Relaxed structures from a DFT study of the step B2H6(g) → BH3* + BH3(g) (at the two atoms of one dimer (bare Ge and bare Ge)) on otherwise H-covered Ge(001)-2×1

They can include metastable forms, forms that only their symmetry keeps from distorting, and reference structures, such as a clean host or a free molecule. Many lattices were held, and may come from another functional. Learned potentials proposed many of the starting structures, and made any amorphous part.

A slab (1 B, 112 Ge and 49 H atoms), relaxed in r2SCAN+rVV10 with the first 64 atoms held:
162
Lattice="16.001 0 0 0 16.001 0 0 0 22" pbc="T T F"
H 2 0.829 4.75
H 6 0.829 4.75
H 10.001 0.829 4.75
H 14.001 0.829 4.75
H 2 3.171 4.75
H 6 3.171 4.75
H 10.001 3.171 4.75
H 14.001 3.171 4.75
H 2 4.829 4.75
H 6 4.829 4.75
H 10.001 4.829 4.75
H 14.001 4.829 4.75
H 2 7.171 4.75
H 6 7.171 4.75
H 10.001 7.171 4.75
H 14.001 7.171 4.75
H 2 8.83 4.75
H 6 8.83 4.75
H 10.001 8.83 4.75
H 14.001 8.83 4.75
H 2 11.172 4.75
H 6 11.172 4.75
H 10.001 11.172 4.75
H 14.001 11.172 4.75
H 2 12.83 4.75
H 6 12.83 4.75
H 10.001 12.83 4.75
H 14.001 12.83 4.75
H 2 15.172 4.75
H 6 15.172 4.75
H 10.001 15.172 4.75
H 14.001 15.172 4.75
Ge 2 2 5.75
Ge 6 2 5.75
Ge 10.001 2 5.75
Ge 14.001 2 5.75
Ge 2 6 5.75
Ge 6 6 5.75
Ge 10.001 6 5.75
Ge 14.001 6 5.75
Ge 2 10.001 5.75
Ge 6 10.001 5.75
Ge 10.001 10.001 5.75
Ge 14.001 10.001 5.75
Ge 2 14.001 5.75
Ge 6 14.001 5.75
Ge 10.001 14.001 5.75
Ge 14.001 14.001 5.75
Ge 0 2 7.164
Ge 4 2 7.164
Ge 8.001 2 7.164
Ge 12.001 2 7.164
Ge 0 6 7.164
Ge 4 6 7.164
Ge 8.001 6 7.164
Ge 12.001 6 7.164
Ge 0 10.001 7.164
Ge 4 10.001 7.164
Ge 8.001 10.001 7.164
Ge 12.001 10.001 7.164
Ge 0 14.001 7.164
Ge 4 14.001 7.164
Ge 8.001 14.001 7.164
Ge 12.001 14.001 7.164
Ge 4.033 0 8.58
Ge 7.972 0 8.58
Ge 12.032 0 8.578
Ge 15.971 0 8.578
Ge 4.028 4 8.578
Ge 7.966 3.998 8.574
Ge 12.037 3.998 8.573
Ge 15.967 4.001 8.58
Ge 4.033 8 8.583
Ge 7.979 8.001 8.584
Ge 12.028 8 8.586
Ge 15.967 8.001 8.581
Ge 4.028 12.001 8.578
Ge 7.966 12.003 8.574
Ge 12.037 12.003 8.573
Ge 15.967 12 8.58
Ge 2.001 0 9.912
Ge 10.003 0 9.915
Ge 1.998 4.001 9.913
Ge 10.002 3.989 9.892
Ge 1.999 8 9.913
Ge 10.002 8 9.936
Ge 1.998 12 9.913
Ge 10.002 12.012 9.892
Ge 6.004 0 10.082
Ge 14.002 0 10.079
Ge 5.999 3.997 10.078
Ge 13.999 4.003 10.084
Ge 6.009 8 10.084
Ge 13.999 8 10.089
Ge 5.999 12.004 10.078
Ge 13.999 11.998 10.084
Ge 2.001 2 11.282
Ge 10.003 2.003 11.278
Ge 1.998 6.001 11.282
Ge 10.014 5.973 11.278
Ge 1.998 10 11.282
Ge 10.014 10.028 11.278
Ge 2 14.001 11.282
Ge 10.003 13.999 11.277
Ge 14.002 2 11.546
Ge 5.995 5.997 11.549
Ge 5.995 10.004 11.548
Ge 14.002 14.001 11.546
Ge 6.001 2.001 11.551
Ge 13.993 5.999 11.559
Ge 13.994 10.002 11.559
Ge 6 14 11.55
Ge 0.116 2 12.844
Ge 3.884 2 12.845
Ge 8.121 1.997 12.843
Ge 11.886 2.001 12.842
Ge 8.119 5.927 12.844
Ge 0.114 6.001 12.846
Ge 3.881 6 12.848
Ge 0.114 10.001 12.846
Ge 3.881 10.001 12.847
Ge 8.119 10.074 12.843
Ge 0.116 14.001 12.844
Ge 3.884 14 12.845
Ge 8.121 14.005 12.842
Ge 11.886 14.001 12.842
Ge 11.878 6.006 12.867
Ge 11.879 9.996 12.867
Ge 8.948 8.001 13.831
Ge 0.75 0 14.11
Ge 3.25 0 14.111
Ge 8.755 0 14.108
Ge 11.254 0 14.107
Ge 0.749 4 14.111
Ge 3.248 3.999 14.112
Ge 8.777 3.966 14.144
Ge 11.272 3.993 14.128
Ge 0.749 8.001 14.112
Ge 3.248 8 14.112
Ge 0.749 12.001 14.111
Ge 3.249 12.001 14.112
Ge 8.777 12.035 14.143
Ge 11.272 12.008 14.127
Ge 11.414 8.001 14.218
H 8.761 8 15.526
H 0.21 -0.001 15.559
H 3.791 0 15.559
H 8.21 -0.001 15.555
H 11.795 0.001 15.555
H 0.209 3.998 15.56
H 3.791 4 15.56
H 8.213 3.978 15.582
H 11.808 3.975 15.577
H 0.21 8 15.561
H 3.792 8.001 15.56
H 0.209 12.002 15.56
H 3.791 12.002 15.56
H 8.212 12.022 15.581
H 11.808 12.027 15.576
B 10.105 8.002 15.893
H 10.142 6.955 16.47
H 10.14 9.051 16.468

A slab (1 B, 112 Ge and 49 H atoms), relaxed in rev-vdW-DF2 with the first 64 atoms held:
162
Lattice="16.001 0 0 0 16.001 0 0 0 22" pbc="T T F"
H 2 0.829 4.75
H 6 0.829 4.75
H 10.001 0.829 4.75
H 14.001 0.829 4.75
H 2 3.171 4.75
H 6 3.171 4.75
H 10.001 3.171 4.75
H 14.001 3.171 4.75
H 2 4.829 4.75
H 6 4.829 4.75
H 10.001 4.829 4.75
H 14.001 4.829 4.75
H 2 7.171 4.75
H 6 7.171 4.75
H 10.001 7.171 4.75
H 14.001 7.171 4.75
H 2 8.83 4.75
H 6 8.83 4.75
H 10.001 8.83 4.75
H 14.001 8.83 4.75
H 2 11.172 4.75
H 6 11.172 4.75
H 10.001 11.172 4.75
H 14.001 11.172 4.75
H 2 12.83 4.75
H 6 12.83 4.75
H 10.001 12.83 4.75
H 14.001 12.83 4.75
H 2 15.172 4.75
H 6 15.172 4.75
H 10.001 15.172 4.75
H 14.001 15.172 4.75
Ge 2 2 5.75
Ge 6 2 5.75
Ge 10.001 2 5.75
Ge 14.001 2 5.75
Ge 2 6 5.75
Ge 6 6 5.75
Ge 10.001 6 5.75
Ge 14.001 6 5.75
Ge 2 10.001 5.75
Ge 6 10.001 5.75
Ge 10.001 10.001 5.75
Ge 14.001 10.001 5.75
Ge 2 14.001 5.75
Ge 6 14.001 5.75
Ge 10.001 14.001 5.75
Ge 14.001 14.001 5.75
Ge 0 2 7.164
Ge 4 2 7.164
Ge 8.001 2 7.164
Ge 12.001 2 7.164
Ge 0 6 7.164
Ge 4 6 7.164
Ge 8.001 6 7.164
Ge 12.001 6 7.164
Ge 0 10.001 7.164
Ge 4 10.001 7.164
Ge 8.001 10.001 7.164
Ge 12.001 10.001 7.164
Ge 0 14.001 7.164
Ge 4 14.001 7.164
Ge 8.001 14.001 7.164
Ge 12.001 14.001 7.164
Ge 4.03 0 8.622
Ge 7.976 0 8.624
Ge 12.028 0 8.621
Ge 15.974 0 8.619
Ge 4.026 4.001 8.621
Ge 7.967 3.998 8.615
Ge 12.036 3.997 8.614
Ge 15.97 4.002 8.622
Ge 4.028 8 8.625
Ge 7.985 8.001 8.625
Ge 12.025 8 8.631
Ge 15.966 8.001 8.625
Ge 4.026 12 8.621
Ge 7.967 12.003 8.615
Ge 12.036 12.003 8.614
Ge 15.97 12 8.622
Ge 2.001 0 10
Ge 10.003 0 10.008
Ge 1.999 4.001 10.001
Ge 10.002 3.986 9.977
Ge 1.997 8.001 10.002
Ge 10.001 8.001 10.029
Ge 1.999 12 10.001
Ge 10.002 12.014 9.978
Ge 14.002 0 10.149
Ge 6.003 0 10.156
Ge 6 3.998 10.153
Ge 13.998 4.007 10.158
Ge 6.01 8 10.152
Ge 13.997 8.001 10.166
Ge 6 12.002 10.153
Ge 13.998 11.995 10.158
Ge 2.001 2 11.414
Ge 10.003 2.003 11.413
Ge 1.997 6 11.415
Ge 10.007 5.966 11.406
Ge 1.997 10.001 11.415
Ge 10.006 10.034 11.408
Ge 2.001 14.001 11.414
Ge 10.004 13.997 11.413
Ge 6.002 2.001 11.661
Ge 14.003 2 11.651
Ge 5.992 6.002 11.658
Ge 13.981 6 11.674
Ge 5.992 10 11.658
Ge 13.981 10.001 11.674
Ge 6.002 14 11.661
Ge 14.004 14.002 11.651
Ge 0.104 2.002 13.003
Ge 3.895 2.001 13.006
Ge 8.111 1.999 13.007
Ge 11.902 2.004 13
Ge 8.108 5.922 13.007
Ge 0.098 6.001 13.003
Ge 3.89 6.001 13.011
Ge 11.873 6.029 13.031
Ge 0.097 10.001 13.003
Ge 3.889 10 13.01
Ge 11.873 9.974 13.032
Ge 8.106 10.078 13.01
Ge 0.104 14.002 13.003
Ge 3.895 14.001 13.006
Ge 8.111 14.003 13.007
Ge 11.902 13.997 13
Ge 9.017 8 13.978
Ge 0.734 0.001 14.312
Ge 3.263 0.001 14.313
Ge 8.747 0 14.313
Ge 11.275 0 14.307
Ge 0.733 4.003 14.313
Ge 3.261 3.999 14.317
Ge 11.296 4 14.328
Ge 0.729 8.001 14.314
Ge 3.256 8.001 14.319
Ge 0.732 12 14.312
Ge 3.26 12.003 14.316
Ge 11.296 12.002 14.328
Ge 8.773 3.964 14.355
Ge 8.773 12.038 14.355
Ge 11.51 8.001 14.5
H 8.743 7.998 15.717
H 0.166 -0.001 15.775
H 3.831 0.001 15.776
H 8.178 -0.001 15.775
H 11.844 0.001 15.769
H 0.165 3.997 15.775
H 3.83 3.999 15.779
H 8.176 3.978 15.804
H 11.856 3.977 15.793
H 0.163 8 15.777
H 3.825 8.001 15.781
H 0.165 12.004 15.775
H 3.829 12.004 15.779
H 8.176 12.023 15.805
H 11.857 12.027 15.793
B 10.04 8 16.102
H 10.128 6.945 16.675
H 10.125 9.056 16.674

A slab (1 B, 112 Ge and 49 H atoms), relaxed in PBEsol with the first 64 atoms held:
162
Lattice="16.001 0 0 0 16.001 0 0 0 22" pbc="T T F"
H 2 0.829 4.75
H 6 0.829 4.75
H 10.001 0.829 4.75
H 14.001 0.829 4.75
H 2 3.171 4.75
H 6 3.171 4.75
H 10.001 3.171 4.75
H 14.001 3.171 4.75
H 2 4.829 4.75
H 6 4.829 4.75
H 10.001 4.829 4.75
H 14.001 4.829 4.75
H 2 7.171 4.75
H 6 7.171 4.75
H 10.001 7.171 4.75
H 14.001 7.171 4.75
H 2 8.83 4.75
H 6 8.83 4.75
H 10.001 8.83 4.75
H 14.001 8.83 4.75
H 2 11.172 4.75
H 6 11.172 4.75
H 10.001 11.172 4.75
H 14.001 11.172 4.75
H 2 12.83 4.75
H 6 12.83 4.75
H 10.001 12.83 4.75
H 14.001 12.83 4.75
H 2 15.172 4.75
H 6 15.172 4.75
H 10.001 15.172 4.75
H 14.001 15.172 4.75
Ge 2 2 5.75
Ge 6 2 5.75
Ge 10.001 2 5.75
Ge 14.001 2 5.75
Ge 2 6 5.75
Ge 6 6 5.75
Ge 10.001 6 5.75
Ge 14.001 6 5.75
Ge 2 10.001 5.75
Ge 6 10.001 5.75
Ge 10.001 10.001 5.75
Ge 14.001 10.001 5.75
Ge 2 14.001 5.75
Ge 6 14.001 5.75
Ge 10.001 14.001 5.75
Ge 14.001 14.001 5.75
Ge 0 2 7.164
Ge 4 2 7.164
Ge 8.001 2 7.164
Ge 12.001 2 7.164
Ge 0 6 7.164
Ge 4 6 7.164
Ge 8.001 6 7.164
Ge 12.001 6 7.164
Ge 0 10.001 7.164
Ge 4 10.001 7.164
Ge 8.001 10.001 7.164
Ge 12.001 10.001 7.164
Ge 0 14.001 7.164
Ge 4 14.001 7.164
Ge 8.001 14.001 7.164
Ge 12.001 14.001 7.164
Ge 4.034 0 8.591
Ge 7.971 0 8.592
Ge 12.033 0 8.591
Ge 15.97 0 8.59
Ge 4.029 4 8.59
Ge 7.963 3.999 8.585
Ge 12.039 3.998 8.584
Ge 15.966 4.001 8.592
Ge 4.033 8 8.594
Ge 7.981 8.001 8.597
Ge 12.028 8 8.601
Ge 15.963 8.001 8.593
Ge 4.029 12.001 8.59
Ge 7.964 12.003 8.585
Ge 12.039 12.003 8.584
Ge 15.966 12 8.592
Ge 2.001 0 9.935
Ge 10.003 0 9.939
Ge 1.998 4 9.936
Ge 10.002 3.988 9.912
Ge 1.998 8.001 9.935
Ge 1.998 12.001 9.936
Ge 10.002 12.012 9.913
Ge 10.001 8.001 9.968
Ge 6.003 0 10.105
Ge 14.002 0 10.101
Ge 5.999 3.997 10.101
Ge 13.998 4.005 10.108
Ge 6.01 8 10.105
Ge 13.998 8 10.115
Ge 5.999 12.004 10.101
Ge 13.999 11.996 10.109
Ge 2 2 11.318
Ge 10.002 2.003 11.314
Ge 1.997 6.001 11.318
Ge 10.006 5.967 11.317
Ge 1.998 10.001 11.318
Ge 10.006 10.033 11.318
Ge 2 14.001 11.318
Ge 10.003 13.998 11.314
Ge 5.999 2.001 11.584
Ge 14.002 1.999 11.578
Ge 5.991 5.997 11.581
Ge 13.987 5.999 11.597
Ge 5.992 10.004 11.58
Ge 13.988 10.001 11.597
Ge 5.999 14 11.584
Ge 14.002 14.002 11.578
Ge 0.114 2 12.888
Ge 3.885 2 12.889
Ge 8.118 1.997 12.886
Ge 11.888 2.001 12.884
Ge 8.11 5.92 12.893
Ge 0.111 6.001 12.888
Ge 3.88 6 12.891
Ge 11.87 6.014 12.914
Ge 0.112 10.001 12.889
Ge 3.881 10.001 12.892
Ge 11.871 9.987 12.914
Ge 8.11 10.08 12.894
Ge 0.114 14.001 12.888
Ge 3.884 14.001 12.889
Ge 8.118 14.004 12.886
Ge 11.888 14 12.885
Ge 8.987 8 13.84
Ge 0.751 0 14.162
Ge 3.248 0 14.163
Ge 8.756 0 14.158
Ge 11.253 0 14.158
Ge 0.749 4.001 14.163
Ge 3.247 3.999 14.164
Ge 8.781 3.96 14.202
Ge 11.274 3.993 14.18
Ge 0.749 8 14.163
Ge 3.246 8 14.164
Ge 0.75 12 14.163
Ge 3.247 12.002 14.165
Ge 8.781 12.04 14.202
Ge 11.274 12.008 14.181
Ge 11.446 8 14.302
H 0.207 -0.001 15.625
H 3.794 0.001 15.625
H 8.208 -0.001 15.62
H 11.797 0.001 15.621
H 0.206 3.998 15.626
H 3.794 4 15.626
H 11.811 3.973 15.645
H 0.207 8 15.626
H 3.794 8.001 15.625
H 8.749 7.998 15.569
H 0.206 12.002 15.626
H 3.794 12.002 15.626
H 11.811 12.03 15.645
H 8.21 3.971 15.653
H 8.21 12.028 15.653
B 10.064 8.001 15.917
H 10.131 6.947 16.505
H 10.128 9.055 16.504
